| formula | symmetry | method | elastic Debye temperature θ_D [K] |
|---|---|---|---|
| Zr₅Mo | #12 | PBEsol | 280.5 |
| LaAgPt₂Tl₂ | #66 | PBEsol | 188.6 |
| Ca₂Al₂S₅ | #46 | HSE06 | 402.4 |
| ScCoZn | #74 | PBEsol | 422.2 |
| Li2CdGeS2Te2 | Fmm2 | PBEsol | 202.4 |
| BaSrBiBr | #166 | PBEsol | 137.7 |
| LiIn₂BiI₆ | #146 | HISS | 93.36 |
| Zn₂Ga₃ScO₈ | #166 | PBEsol | 552.0 |